DFT results

compound	symmetry	system	functional	remark	result
ZnO	-	rhenium incorporated on the zinc sublattice, overall spin moment 2 μB when the defect charge is +3, 3 μB when it is +2	HISS	from an extrapolated curve; such values missed their lab check	Franck–Condon energy EFC in final charge state +2, from the ground-state geometry of initial charge state +3 1.45 eV; Huang–Rhys factor in charge state +2, starting from the geometry of charge state +3 45
monoclinic HfO₂	P2₁/c, #14	calcium incorporated on the hafnium sublattice neighboring fluorine in an interstitial position, total spin moment of 1 μB in the -2 charge state and 0 μB in the -3 charge state, with a metastable structure in the -2 charge state	r²SCAN	one charge is never the lowest (negative U); from an extrapolated curve; such barriers missed their lab check, and real ones can be far lower	Marcus barrier for electron capture in charge state -2 0.67 eV
surface reaction CH₃OH(ads) → CH₂OH(ads) + H(ads) on Mo(110) precovered with 2.3 ethylcyclopentadienyl groups per nm²	-	A = 1.75 nm²	r2SCAN+rVV10//rev-vdW-DF2	not checked against measurements	reaction energy E_rxn, non-interacting separate adsorbates -0.86 eV
modified H:Si(111), 1 ML H on top Si sites plus 5.2 H per nm²	-	recoil ejection of H from the surface, outermost H atom with 1 H-Si bond to the surface, 4.29 eV recoil along the outward surface normal, 1.15 nm² cell, 0 K, single trajectory	r2SCAN molecular dynamics	-	local magnetic moment in the atomic spheres of the H at 1.92 fs 0.00 μ_B; local magnetic moment in the atomic spheres of the H at 4.08 fs 0.00 μ_B; local magnetic moment in the atomic spheres of the H at 6.82 fs 0.00 μ_B; local magnetic moment in the atomic spheres of the H at 11.21 fs 0.31 μ_B; local magnetic moment in the atomic spheres of the H at 20.06 fs 0.36 μ_B